First-principles data

Task: estimate the r²SCAN+rVV10 with HSE06 band edges result for Im-3m Nb(100) on Fm-3m LaN(100) (remark: this method failed a lab check: a barrier's change between two metals on one substrate).
Answer: Φ$_{Bn}$ -0.463 eV and Φ$_{Bp}$ 1.10 eV

Q: What does r²SCAN+rVV10 with HSE06 band edges give for Au(001) on SiO2(001) (α-cristobalite structure)?
A: The Φ$_{Bn}$ is 3.72 eV.
In experiments on Au on SiO2 (amorphous), the Schottky barrier for electrons is 3.9 eV (film, 300 K, photoelectric threshold, metal into oxide, internal photoemission).

Task: estimate the r²SCAN+rVV10 with HSE06 band edges result for SrPd$_5$(0001) [P6/mmm] on aluminum phosphide (110) [F$\bar{4}$3m] (remark: this method failed a lab check: a barrier's change between two metals on one substrate).
Answer: Φ$_{Bn}$ 0.929 eV and Φ$_{Bp}$ 1.34 eV

Q: What does r²SCAN+rVV10 with HSE06 band edges give for MgPd(100) [Pm$\bar{3}$m] on CaMg$_2$Bi$_2$(0001) [P$\bar{3}$m1] (remark: this method failed a lab check: a barrier's change between two metals on one substrate)?
A: The Φ$_{Bn}$ is 0.687 eV.

Q: What does r²SCAN+rVV10 with HSE06 band edges give for Pd$_3$B(010) [Pnma] on HZO(10$\bar{2}$) [P2$_1$] [ferroelectric hafnia (210)] (remark: this method failed a lab check: a barrier's change between two metals on one substrate)?
A: The Φ$_{Bn}$ is 2.24 eV and the Φ$_{Bp}$ is 3.47 eV.

Q: What does r²SCAN+rVV10 with HSE06 band edges give for the gold(111)/single-layer tungsten diselenide junction (remark: this method failed a lab check: a barrier's change between two contacts, against spectra)?
A: The Φ$_{Bn}$ is 0.925 eV and the Φ$_{Bp}$ is 0.824 eV.

Q: What does r²SCAN+rVV10 with HSE06 band edges give for titanium monosilicide (210) [Pnma] on barium telluride (100) [Fm$\bar{3}$m] (remark: this method failed a lab check: a barrier's change between two metals on one substrate)?
A: The Φ$_{Bn}$ is 0.785 eV and the Φ$_{Bp}$ is 1.26 eV.

Q: What does r²SCAN+rVV10 with HSE06 band edges give for ruthenium dioxide (100) [P4$_2$/mnm] on KNdS$_2$(10$\bar{1}$4) [R$\bar{3}$m] (remark: this method failed a lab check: a barrier's change between two metals on one substrate; 4f levels left out)?
A: The Φ$_{Bn}$ is 1.99 eV and the Φ$_{Bp}$ is 1.08 eV.

Task: estimate the r²SCAN+rVV10 with HSE06 band edges result for Pmmn RuB2(110) on Cmcm InPO4(001) (remark: this method failed a lab check: a barrier's change between two metals on one substrate).
Answer: Φ$_{Bn}$ 1.16 eV and Φ$_{Bp}$ 3.37 eV

Task: estimate the r²SCAN+rVV10 with HSE06 band edges result for platinum diselenide (0001) [P$\bar{3}$m1] on NaInSe$_2$(11$\bar{2}$0) [R$\bar{3}$m] (remark: this method failed a lab check: a barrier's change between two metals on one substrate).
Answer: Φ$_{Bn}$ 0.698 eV and Φ$_{Bp}$ 1.08 eV

Q: What does r²SCAN+rVV10 with HSE06 band edges give for a film of indium(101) on zircon-structured zirconium silicate (101)?
A: The Φ$_{Bn}$ is 2.28 eV.

Q: What does r²SCAN with HSE06 band edges give for the silicon(111)–Pd$_2$Ge interface?
A: The Φ$_{Bn}$ is 0.552 eV and the Φ$_{Bp}$ is 0.567 eV.

Q: What does r²SCAN with HSE06 band edges give for the cadmium sulfide (000$\bar{1}$)–terbium interface (remark: this method failed a lab check: a barrier's change between two contacts on one III–V crystal; this method failed a lab check: a barrier's change between two nitrides or other such compounds on Si or Ge; 4f levels left out)?
A: The Φ$_{Bn}$ is 0.348 eV and the Φ$_{Bp}$ is 1.82 eV.

Q: What does r²SCAN+rVV10 with HSE06 band edges give for the indium(001)/single-layer α-In$_2$Se$_3$ (tetrahedral indium down) junction (remark: this method failed a lab check: a barrier's change between two contacts, against spectra)?
A: The Φ$_{Bn}$ is 0.129 eV and the Φ$_{Bp}$ is 1.41 eV.

Task: estimate the r²SCAN+rVV10 with HSE06 band edges result for iridium oxide (100) [P4$_2$/mnm] on Y$_3$TaO$_7$(100) [C222$_1$] (remark: this method failed a lab check: a barrier's change between two metals on one substrate).
Answer: Φ$_{Bn}$ 2.98 eV and Φ$_{Bp}$ 2.08 eV

Task: estimate the r²SCAN+rVV10 with HSE06 band edges result for a film of silver(001) on rock salt-structured potassium chloride (001).
Answer: Φ$_{Bn}$ 2.59 eV

Task: estimate the r²SCAN+rVV10 with HSE06 band edges result for zirconium diboride (10$\bar{1}$1) [P6/mmm] on yttrium oxide (110) [Ia$\bar{3}$] (remark: this method failed a lab check: a barrier's change between two metals on one substrate).
Answer: Φ$_{Bn}$ 1.18 eV and Φ$_{Bp}$ 4.50 eV

Task: estimate the r²SCAN+rVV10 with HSE06 band edges result for TiRu(100) [Pm$\bar{3}$m] on lutetium titanate (100) [Fd$\bar{3}$m] (remark: this method failed a lab check: a barrier's change between two metals on one substrate).
Answer: Φ$_{Bn}$ 1.14 eV and Φ$_{Bp}$ 3.13 eV

Task: estimate the r²SCAN+rVV10 with HSE06 band edges result for monolayer PtTe2 on VTe2 (remark: this method failed a lab check: a barrier's change between two contacts, against spectra).
Answer: Φ$_{Bn}$ 0.678 eV and Φ$_{Bp}$ -0.0273 eV

Q: What does r²SCAN+rVV10 with HSE06 band edges give for Ni(001) on Sr-ended SrZrO3(101) (orthorhombic perovskite structure)?
A: The Φ$_{Bn}$ is 2.03 eV.

Task: estimate the r²SCAN+rVV10 with HSE06 band edges result for R-3m Bi3Se4(0001) on P63mc ZnS(10-10) [4H polytype], fit 3 (remark: this method failed a lab check: a barrier's change between two metals on one substrate).
Answer: Φ$_{Bn}$ 2.50 eV and Φ$_{Bp}$ 0.939 eV

Task: estimate the r²SCAN+rVV10 with HSE06 band edges result for CoPt(001) [P4/mmm] on barium peroxide (001) [I4/mmm] (remark: this method failed a lab check: a barrier's change between two metals on one substrate).
Answer: Φ$_{Bn}$ 3.12 eV and Φ$_{Bp}$ 0.734 eV

Q: What does r²SCAN with HSE06 band edges give for the cadmium sulfide (0001)–yttrium arsenide interface (remark: this method failed a lab check: a barrier's change between two contacts on one III–V crystal; this method failed a lab check: a barrier's change between two nitrides or other such compounds on Si or Ge)?
A: The Φ$_{Bn}$ is 0.478 eV and the Φ$_{Bp}$ is 1.69 eV.

Q: What does r²SCAN+rVV10 with HSE06 band edges give for aluminum(110) [Fm$\bar{3}$m] on potassium cuprate(III) (110) [Cmcm] (remark: this method failed a lab check: a barrier's change between two metals on one substrate)?
A: The Φ$_{Bn}$ is 0.545 eV and the Φ$_{Bp}$ is 2.40 eV.

Q: What does r²SCAN with HSE06 band edges give for the InAlAs$_2$(110)–beryllium interface (remark: this method failed a lab check: a barrier's change between two contacts on one III–V crystal; this method failed a lab check: a barrier's change between two nitrides or other such compounds on Si or Ge)?
A: The Φ$_{Bn}$ is 0.248 eV and the Φ$_{Bp}$ is 1.11 eV.

Q: What does r²SCAN+rVV10 with HSE06 band edges give for monolayer MoTe2 on Mo(111) (remark: this method failed a lab check: a barrier's change between two contacts, against spectra)?
A: The Φ$_{Bn}$ is 0.605 eV and the Φ$_{Bp}$ is 0.771 eV.

Q: What does r²SCAN+rVV10 with HSE06 band edges give for nickel subsulfide (10$\bar{1}$1) [R32] on yttrium nitride (100) [Fm$\bar{3}$m] (remark: this method failed a lab check: a barrier's change between two metals on one substrate)?
A: The Φ$_{Bn}$ is 0.346 eV and the Φ$_{Bp}$ is 0.718 eV.

Task: estimate the r²SCAN+rVV10 with HSE06 band edges result for silver(100) [Fm$\bar{3}$m] on lanthanum oxyfluoride (001) [P4/nmm] (remark: this method failed a lab check: a barrier's change between two metals on one substrate).
Answer: Φ$_{Bn}$ 3.46 eV and Φ$_{Bp}$ 2.94 eV

Q: What does r²SCAN with HSE06 band edges give for the Ga$_2$AsSb(001)–silver interface (remark: this method failed a lab check: a barrier's change between two contacts on one III–V crystal; this method failed a lab check: a barrier's change between two nitrides or other such compounds on Si or Ge)?
A: The Φ$_{Bn}$ is 0.241 eV and the Φ$_{Bp}$ is 0.171 eV.

Task: estimate the r²SCAN+rVV10 with HSE06 band edges result for a film of tungsten(110) on Sr-terminated orthorhombic perovskite-structured strontium hafnate (101).
Answer: Φ$_{Bn}$ 1.55 eV

Task: estimate the r²SCAN+rVV10 with HSE06 band edges result for terbium(10$\bar{1}$1) [P6$_3$/mmc] on cadmium selenide (10$\bar{1}$0) [P6$_3$mc] (remark: this method failed a lab check: a barrier's change between two metals on one substrate; 4f levels left out).
Answer: Φ$_{Bn}$ -0.0524 eV and Φ$_{Bp}$ 1.51 eV

Task: estimate the r²SCAN+rVV10 with HSE06 band edges result for niobium nitride (100) [Fm$\bar{3}$m] on neodymium oxychloride (001) [P4/nmm] (remark: this method failed a lab check: a barrier's change between two metals on one substrate; 4f levels left out).
Answer: Φ$_{Bn}$ 0.883 eV and Φ$_{Bp}$ 5.06 eV